{"formula": "IrRhNi2", "sg": "I-4m2, No. 119", "case": "(100) slab, 3.6 Å thick film", "xc": "DFT (PBEsol)", "surface energy [J/m2]": 2.8}
{"formula": "W6PtAl", "sg": "Pm-3, No. 200", "xc": "BEEF-vdW", "theoretical VBM–CBM gap [eV]": 0.0}
{"formula": "RuNi4Pd", "sg": "P4/mmm, No. 123", "xc": "LDA (VWN)", "remark": "doubtful", "total magnetic moment per atom [μ_B/atom]": 0.2}
{"formula": "TaPdNiTe3", "sg": "P21/m, No. 11", "xc": "r²SCAN+D3(BJ)", "a-axis length [Å]": 7.613, "b-axis length [Å]": 3.755, "c [Å]": 10.32, "theoretical density [g/cm3]": 8.557, "nearest-neighbor distance averaged over all atoms [Å]": 2.585, "conventional unit-cell parameter β [degrees]": 106.4}
{"formula": "Mg3ZrIr4", "sg": "Im-3m, No. 229", "case": "neutral vacancy on the Zr sublattice, 32 atoms per supercell, pure elements as reference", "xc": "PET-MAD-S 1.6 (machine-learned potential)", "E_f [eV]": 5.7}
{"formula": "La2RhAs2", "sg": "P63/mmc, No. 194", "xc": "r2SCAN meta-GGA", "cell volume per atom [Å3/atom]": 25}
{"formula": "ordered InAs0.5Sb0.5", "sg": "Pmc21, No. 26", "case": "(110) slab, 3.9 Å thick film", "xc": "PET-OMAD-S+D3(BJ) (machine-learned potential)", "surface energy [J/m2]": 0.6}
{"formula": "ordered Ga0.5Al0.5As", "sg": "P3m1, No. 156", "case": "Pb substituting for Ga (site 1 of 3), 1-in-12 replacement", "xc": "PBEsol+D3(BJ)", "remark": "doubtful: it includes the strain energy of another functional's geometry", "energy of substitution [eV]": 1.8}
{"formula": "CoGa2Al6", "sg": "Immm, No. 71", "case": "(001) slab, 18.7 Å thick film", "xc": "DFT-LDA", "vacuum work function [eV]": 4.5}
{"formula": "YAsO", "sg": "Imm2, No. 44", "xc": "HSE06 hybrid DFT", "remark": "doubtful: it includes the strain energy of another functional's geometry", "enthalpy of formation [eV/atom]": -2.5}
{"formula": "RbScGeBr6", "sg": "P312", "case": "Cd substituting for Sc, 1 in 6", "xc": "r²SCAN+D3(BJ)", "total magnetization of the cell [μB]": 1, "highest spin magnetic moment among all atomic sites [μB]": 0.070}
{"formula": "La2CoSiGe", "sg": "Cm", "xc": "BEEF-vdW", "remark": "doubtful: it includes the strain energy of another functional's geometry", "enthalpy of formation [eV/atom]": -0.6}